Simulation summary

Formula & Symmetry & Case & Method & Remark & Formation energy from the elements [eV atom⁻¹] \\
\hline
Ta4NbC4 & I4/m & - & PET-OMat-S (machine-learned potential) & - & -0.67 \\
Sc4RhGa3 intermetallic & P4/mmm & - & MS0 & doubtful: it includes the strain energy of another functional's geometry & -0.75 \\
ScSbSe3 & P21/m & two-dimensional (2D) nanosheet, 1L & r2SCAN+D3(BJ) & - & -1.07 \\
Ba2N2At & C2/c & - & rev-vdW-DF2 & doubtful: it includes the strain energy of another functional's geometry & -1.12 \\
LuHCl & R-3m & two-dimensional (2D) nanosheet, 1L & optPBE-vdW & - & -1.44 \\
Ni3Fe2Cu3 intermetallic & Cmmm & - & PET-OMat-S (machine-learned potential) & - & 0.05 \\
Sn5Ge7 (tin germanide) & Cm & - & OFR2 & doubtful: it includes the strain energy of another functional's geometry & 0.05 \\
ZrRuSb (zirconium ruthenium antimonide) & F-43m & - & HSE06 & doubtful: it includes the strain energy of another functional's geometry & -0.73 \\